DFT results

Co2GaGe2 [P-3m1] by DFT (r2SCAN) => density of states within about 0.4 eV of the Fermi level 0.388 states/eV per atom
AgCu2Cl4 [P-42m], Cd substituting for Cu, 1 in 8 by hybrid DFT (HSE06) (remark: doubtful: the cells may be in different spin or electronic states, so their differences needn't come from the stated change) => density of states within about 0.4 eV of the Fermi level 0.143 states/eV per atom, spin polarisation near the Fermi level -78.04 %, largest spin moment on one atom 0.583 μB
Sn2Si5 [P1], P_Si (site 7 of 10), site fraction 1/20 by DFT-PBEsol => density of states within about 0.4 eV of the Fermi level 0.214 states/eV per atom
Ta3Nb4C2N5 [P3m1], Si substituting for C (site 1 of 2), 25% Si by hybrid DFT (HSE06) => density of states within about 0.4 eV of the Fermi level 0.278 states/eV per atom
Pt4Ag5 [I4/mmm] by hybrid DFT (HSE06) => density of states within about 0.4 eV of the Fermi level 0.423 states/eV per atom
Mo3Co [Pm-3n], Ni_Co, site fraction 1/8 by DFT (r2SCAN) => density of states within about 0.4 eV of the Fermi level 0.886 states/eV per atom, spin polarisation near the Fermi level -18.22 %, net spin moment of the cell 14.7 μB, largest spin moment on one atom 1.605 μB
Y2TiPt3Al4 [P-4m2], neutral Y_Pt (5-fold site), supercell of 30 atoms by TASK => density of states within about 0.4 eV of the Fermi level 0.502 states/eV per atom
V5S8 [C2/m], Au substituting for V (site 1 of 3), 1 in 10 by HSEsol => density of states within about 0.4 eV of the Fermi level 0.134 states/eV per atom, spin polarisation near the Fermi level -0.65 %, net spin moment of the cell 8.412 μB, largest spin moment on one atom 1.841 μB
MnFeSi2 [Fm-3m], In_Si, site fraction 1/16 by DFT-PBEsol => density of states within about 0.4 eV of the Fermi level 0.790 states/eV per atom, spin polarisation near the Fermi level -11.98 %
CuFeSe2 [P-42m], neutral Ar interstitial, 32-atom cell by DFT-PBEsol => density of states within about 0.4 eV of the Fermi level 0.472 states/eV per atom, net spin moment of the cell 0.001 μB, largest spin moment on one atom 2.796 μB
Mn2FeSn [F-43m], neutral Fe_Mn (next to 4 Fe and 4 Mn), supercell of 32 atoms by DFT-PBEsol (remark: doubtful) => density of states within about 0.4 eV of the Fermi level 0.808 states/eV per atom, spin polarisation near the Fermi level 43.01 %, net spin moment of the cell 17.11 μB, largest spin moment on one atom 2.816 μB
MgZrPtAg [F-43m] by hybrid DFT (HSE06) => density of states within about 0.4 eV of the Fermi level 0.535 states/eV per atom
TiNb3C2As2 [P3m1], Ag_Ti, site fraction 1/4 by DFT (r2SCAN) => density of states within about 0.4 eV of the Fermi level 0.315 states/eV per atom
ScPtAu [I4mm], Ti_Sc, 11.1% Ti-doped by hybrid DFT (HSE06) => density of states within about 0.4 eV of the Fermi level 0.376 states/eV per atom
Hf8C3N3S2 [P-3m1], neutral N vacancy (site 1 of 2), 48-atom cell by hybrid DFT (HSE06) => density of states within about 0.4 eV of the Fermi level 0.272 states/eV per atom
Nb10Sn7 [P-31m] by HISS => density of states within about 0.4 eV of the Fermi level 0.462 states/eV per atom